DFT results

When PtInSi (space group #129) (uniaxial [110] strain of +1.5%) is calculated with DFT (r2SCAN), the lattice constant a is 4.290 Å, the lattice constant c is 6.106 Å, the density is 9.990 g/cm³, the mean distance to the nearest neighbour is 2.583 Å, the shortest distance from Si to its first shell of neighbours is 2.457 Å and the longest distance from Si to its first shell of neighbours is 2.457 Å.
We ran SOGGA on Sr2MgCl6 (space group C2/m) (remark: doubtful: it includes the strain energy of another functional's geometry) and found that its energy of formation is -2.2 eV per atom.
We ran BLYP on HgAl₄As₄Se (space group #160) (at the lattice parameters of HgGa₄As₄Se) and found that its hole mass (harmonic mean over directions) is 0.297 m_e.
When ordered In₀.₂₅Ga₀.₅Al₀.₂₅Sb (space group #82) is calculated with DFT (PBEsol), the lowest optical phonon at the zone centre (negative if imaginary) is 47.05 cm⁻¹.